Computed values

| compound | symmetry | system | theory | remark | calculated band gap [eV] |
|---|---|---|---|---|---|
| Zn2HfSiO6 | R3 | - | Hartree-Fock | - | 14.65 |
| Mg2Cd3S4Se(11-20) slab | R3m, No. 160 | 6.2-Å-thick slab | HSE12s | - | 3.13 |
| Ta2Ti3C5 | Immm, No. 71 | - | hybrid DFT (HSE06) | - | 0.00 |
| CoNiCu(110) slab | P4mm, No. 99 | 6.9-Å-thick slab | PBEsol+DMFT | - | 0.00 |
| Rb2Au2SeTe(010) slab | Amm2, No. 38 | 7.0-Å-thick slab | SG4 | doubtful: the cells may differ in a second way, such as a distortion that only some of them made, so their differences needn't come from the stated change | 1.78 |
| Mg2Ni3In(11-20) slab | P63/mmc, No. 194 | 7.6-Å-thick slab | DFT (LDA) | - | 0.00 |
| Pd2InGa | P4/mmm | (110) surface, 6.5 Å film | MVS | - | 0.00 |
| YbTl3 | - | (111) film, slab thickness of about 8 Å | hybrid DFT (HSE06) | 4f levels left out | 0.00 |
| Sr2Pb4Te3Se3 | C2/m, No. 12 | - | HISS | - | 1.43 |
| In8AlGaP4Sb6 | C2, No. 5 | - | hybrid DFT (HSE06) | - | 0.47 |
| Zr4S7Se | Cm, No. 8 | - | evGW0@r2SCAN | - | 1.90 |
| Sn2Se3 | R-3c | (0001) surface, 9.7 Å film | hybrid DFT (HSE06) | - | 0.00 |
| Cs2ZrCl4Br2(100) slab | C2/m, No. 12 | 12.8-Å-thick slab | DFT (LDA) | - | 3.15 |
| Y3Pt2Ni | P4/mmm | - | hybrid DFT (HSE06) | - | 0.00 |
| W3Mo2Ni | Amm2 | (010) surface, 4.8 Å film | DFT (PBEsol) | - | 0.00 |
| NiPO4 | I41md | - | SCAN0 | - | 2.67 |
| NbMoSe4 | C2/m, No. 12 | - | HSE06+D3(BJ) | - | 0.00 |
| Hf2N2O(100) slab | C2/m, No. 12 | 17.7-Å-thick slab | HSEsol | - | 2.99 |
| CdZn2S2Te(11-20) slab | P3m1, No. 156 | 8.1-Å-thick slab | WC | - | 1.78 |
| SnGeS2Se2 | P21/m | - | DFT (LDA) | - | 0.29 |
| Mg2Cd2Se3Te | R3m, No. 160 | - | hybrid DFT (HSE06) | - | 1.40 |
| Sc2SbS | Pmmn, No. 59 | - | r2SCAN+SOC | - | 0.00 |
| Pd5Au4Ag2(100) slab | P-1, No. 2 | 4.8-Å-thick slab | hybrid DFT (HSE06) | - | 0.00 |
| TiGeO4(110) slab | C2/m, No. 12 | 7.0-Å-thick slab | DFT (r2SCAN) | - | 3.21 |